Within r2SCAN+rVV10, the reaction H* + H* → H2(g) (recombinative desorption) at neighbouring atoms of two dimers in one row (Si-H and Si-H) on otherwise clean 1 ML Si/Ge(001)-(2×1) (2.56 nm² cell) (remark: a bare dimer is flat rather than buckled in some state) is found to have a d(H–H) at the TS (bond formed) of 0.83 Å, a TS bond length of the shorter of the two Si–H bonds that are cleaved of 2.15 Å, a transition-state interatomic distance of the Si–H bond broken in the reaction, larger of two values of 2.15 Å and a νi(TS), lower bound of 289 cm⁻¹.